1. Pd3In in Pm-3m: r2SCAN electronic DOS in a window of about ±0.2 eV centered on the Fermi energy 0.756 states/eV per atom, average v_F 3.695 10⁵ m/s, Hill-averaged shear modulus G_H 43.28 GPa, Young's modulus E in the Hill approximation 119.2 GPa, single-crystal elastic constant C11 189.9 GPa, single-crystal elastic constant C12 147.4 GPa
2. YPdAl5 in P4/mmm: r2SCAN electronic DOS in a window of about ±0.2 eV centered on the Fermi energy 0.288 states/eV per atom, Hill-averaged shear modulus G_H 67.72 GPa, Young's modulus E in the Hill approximation 164.6 GPa, single-crystal elastic constant C11 211.2 GPa, single-crystal elastic constant C12 19.54 GPa, single-crystal elastic constant C13 51.39 GPa
3. YCu3Al2 in Cmmm: BEEF-vdW electronic DOS in a window of about ±0.2 eV centered on the Fermi energy 0.405 states/eV per atom
4. RuCuAl3 in I4mm: LDA electronic DOS in a window of about ±0.2 eV centered on the Fermi energy 0.241 states/eV per atom
5. MgRuCuZn in Pmmm, +2.4% isotropic strain within the (001) plane: LAK electronic DOS in a window of about ±0.2 eV centered on the Fermi energy 0.435 states/eV per atom, average v_F 4.386 10⁵ m/s
6. Ni2AuCuIn2 in P-6m2: r2SCAN+rVV10 electronic DOS in a window of about ±0.2 eV centered on the Fermi energy 0.485 states/eV per atom
7. Heusler TiCu2Al: MS2 electronic DOS in a window of about ±0.2 eV centered on the Fermi energy 0.409 states/eV per atom, average v_F 5.151 10⁵ m/s
8. EuAg2GeSi in I4mm: MS-PBEl electronic DOS in a window of about ±0.2 eV centered on the Fermi energy 1.200 states/eV per atom, spin polarization near E_F 77.41 %, largest local magnetic moment (spin contribution) 6.501 μB
9. TiWO5 in Amm2, -2% biaxial strain in the (010) plane: PBEsol electronic DOS in a window of about ±0.2 eV centered on the Fermi energy 0.098 states/eV per atom, strain energy 16.45 meV atom⁻¹, ⟨σ_∥⟩ (tension positive) -10.07 GPa
10. W2Ta3Ni in P4/mmm, shear strain of +2.25% between the [001] and [100] directions: PBEsol electronic DOS in a window of about ±0.2 eV centered on the Fermi energy 0.930 states/eV per atom, strain energy 1.976 meV atom⁻¹, tangential stress 1.780 GPa
11. NbSnPtS6 in P3m1: rev-vdW-DF2 electronic DOS in a window of about ±0.2 eV centered on the Fermi energy 0.273 states/eV per atom
12. LaNiCuSi2 in P4/nmm, +0.5% isotropic strain within the (001) plane: r2SCAN electronic DOS in a window of about ±0.2 eV centered on the Fermi energy 0.372 states/eV per atom, strain energy 0.466 meV atom⁻¹, ⟨σ_∥⟩ (tension positive) 0.958 GPa
13. Hf3TaFe4 in P4/mmm: r2SCAN electronic DOS in a window of about ±0.2 eV centered on the Fermi energy 0.460 states/eV per atom, spin polarization near E_F 56.22 %, largest local magnetic moment (spin contribution) 1.227 μB, orbital magnetic moment of the most magnetic element 0.012 μB
14. Sb4SSe5 in C2/m: AM05 electronic DOS in a window of about ±0.2 eV centered on the Fermi energy 0.136 states/eV per atom
15. HfTe2 in P-3m1: LDA+SOC electronic DOS in a window of about ±0.2 eV centered on the Fermi energy 0.328 states/eV per atom, average v_F 5.122 10⁵ m/s
16. Y2CoNi4Si3 in P-4m2, +2% strain along [100], no Poisson relaxation: SOGGA electronic DOS in a window of about ±0.2 eV centered on the Fermi energy 0.817 states/eV per atom, spin polarization near E_F -21.31 %, largest local magnetic moment (spin contribution) 1.560 μB, strain energy 3.980 meV atom⁻¹, axial stress under uniaxial loading (tensile positive) 4.613 GPa
17. VNbWRu3 in P4mm, +1.6% biaxial strain in the (001) plane, other dimensions held: OFR2 electronic DOS in a window of about ±0.2 eV centered on the Fermi energy 0.897 states/eV per atom
18. LaBiS in P4/nmm, -2.4% isotropic strain within the (001) plane: HSE06 (remark: doubtful: the k-mesh, or the interpolation on it, may be too coarse) electronic DOS in a window of about ±0.2 eV centered on the Fermi energy 0.087 states/eV per atom
19. CoAgBi6 in R-3: BEEF-vdW electronic DOS in a window of about ±0.2 eV centered on the Fermi energy 0.758 states/eV per atom
20. Ni2Ag2In5Bi in P3m1: BEEF-vdW electronic DOS in a window of about ±0.2 eV centered on the Fermi energy 0.478 states/eV per atom
21. Sr3Al in P4/mmm: vdW-DF3-opt2 electronic DOS in a window of about ±0.2 eV centered on the Fermi energy 1.042 states/eV per atom, average v_F 3.006 10⁵ m/s
22. Cd2SnSSe2 in P-3m1: WC electronic DOS in a window of about ±0.2 eV centered on the Fermi energy 0.111 states/eV per atom
23. L10 TiIr, uniaxially strained by +1.6% along [110]: HSEsol electronic DOS in a window of about ±0.2 eV centered on the Fermi energy 0.598 states/eV per atom, average v_F 5.714 10⁵ m/s, strain energy 2.303 meV atom⁻¹, axial stress under uniaxial loading (tensile positive) 3.162 GPa
24. InGa2 in I4/mmm: SCAN electronic DOS in a window of about ±0.2 eV centered on the Fermi energy 0.399 states/eV per atom, average v_F 13.91 10⁵ m/s
25. CoCu2Pt2Pd4 in Imm2: PBEsol electronic DOS in a window of about ±0.2 eV centered on the Fermi energy 1.149 states/eV per atom, spin polarization near E_F -49.40 %, largest local magnetic moment (spin contribution) 2.015 μB
26. Co5PbGe in P4/mmm: PBEsol+SOC electronic DOS in a window of about ±0.2 eV centered on the Fermi energy 1.687 states/eV per atom, largest local magnetic moment (spin contribution) 1.385 μB, maximum absolute local orbital moment 0.086 μB
27. NbRu4Al3 in P4/mmm: AM05 electronic DOS in a window of about ±0.2 eV centered on the Fermi energy 0.551 states/eV per atom
28. Ti4IrCo in P4/mmm, shear strain of +2.4% between the [100] and [001] directions: PBEsol electronic DOS in a window of about ±0.2 eV centered on the Fermi energy 0.628 states/eV per atom, spin polarization near E_F 2.04 %, strain energy 2.323 meV atom⁻¹, tangential stress 2.183 GPa
29. Ba2Pd4AuSb3 in P-4m2: r2SCAN electronic DOS in a window of about ±0.2 eV centered on the Fermi energy 0.482 states/eV per atom
30. CeSeF in P4/nmm, fixed CeSF cell: PBEsol (remark: doubtful) electronic DOS in a window of about ±0.2 eV centered on the Fermi energy 2.271 states/eV per atom
31. Nb4Mo3Ru2 in P-3m1: HSE06 electronic DOS in a window of about ±0.2 eV centered on the Fermi energy 0.469 states/eV per atom
32. Co2Fe3Sn3 in Pmmm: mBEEF electronic DOS in a window of about ±0.2 eV centered on the Fermi energy 0.586 states/eV per atom, spin polarization near E_F -36.48 %, largest local magnetic moment (spin contribution) 2.921 μB